DFT results

- bare Si(100) in the p(2×2) buckled-dimer reconstruction, surface Si atom (bonded to 3 Si, and to C of the adsorbate; 0.3 Å below the adsorbate-free surface's top heavy atom) beside reacted AlMe2(OiPr) (split into C4H10AlO (on Si) and CH3 (on Si)), at a coverage of 0.85/nm²: r2SCAN ΔSCF on r2SCAN+rVV10 geometries (remark: its lab check passed, but had no case like this; other products may be lower) silicon 2p3/2 ionisation energy referred to the adsorbate-free surface's vacuum level after calibration against a single measured line 104.46 eV, Si 2p3/2 core-level shift with respect to the substrate line 0.21 eV, initial-state contribution to the Si 2p3/2 core-level shift relative to the substrate peak 0.01 eV, Si 2p3/2 XPS shift due to final-state effects, measured from the substrate's own peak 0.20 eV
- α-cristobalite SiO2(101) with OSiMe3 and OH coverages of 2.4 and 2.4 nm⁻², surface Si atom (bonded to O and 2 C, and to O of the adsorbate; 1.3 Å below the adsorbate-free surface's top heavy atom) beside reacted N2O (turned into CH3N2O (with CH3 from the slab, on Si)), at a coverage of 0.61/nm²: r2SCAN ΔSCF on r2SCAN+rVV10 geometries (remark: its lab check passed, but had no case like this; one of several forms of this termination; other products may be lower) silicon 2p3/2 ionisation energy referred to the adsorbate-free surface's vacuum level after calibration against a single measured line 106.46 eV, Si 2p3/2 core-level shift with respect to the substrate line -1.39 eV, initial-state contribution to the Si 2p3/2 core-level shift relative to the substrate peak -1.13 eV, Si 2p3/2 XPS shift due to final-state effects, measured from the substrate's own peak -0.26 eV